cubic CdO₂ (Pa3̄) by HSE06 hybrid DFT -> atomic volume 12.5 Å^3/atom
HgCd3S3Se (R3m) by PET-OMAD-S (machine-learned potential) -> atomic volume 25.7 Å^3/atom